Calculated properties

BiAlSe₃ [No. 40] / a calculation of effective masses (r2SCAN on HSE06+D3's structure, without spin-orbit coupling) / distance from the holes' edge to the other spin's 0.00 eV
Ag₂SiP₂ [No. 122] / a calculation of effective masses (r2SCAN on HSE06's structure, without spin-orbit coupling) / distance from the holes' edge to the other spin's 0.00 eV
double perovskite Sr₂NiUO₆ / r2SCAN+U+rVV10 / distance from the holes' edge to the other spin's 0.00 eV / holes' distance to the next band at their edge 0.12 eV
cubic Er₂Ge₂O₇ / a calculation of effective masses (r2SCAN on HSE06's structure, without spin-orbit coupling) / distance from the holes' edge to the other spin's 0.00 eV